A carbon-for-oxygen substitution in wurtzite BeO [P63mc] was studied in DFT-r2SCAN (remark: this charge state isn't settled), where its minimum C–Be interatomic distance in charge state +1 equals 1.89 Å, its off-center displacement of C (charge state +1) equals 0.02 Å, its minimum C–Be interatomic distance in charge state -1 equals 1.67 Å, its off-center displacement of C (charge state -1) equals 0.11 Å, its minimum C–Be interatomic distance in charge state -2 equals 1.64 Å and its off-center displacement of C (charge state -2) equals 0.12 Å.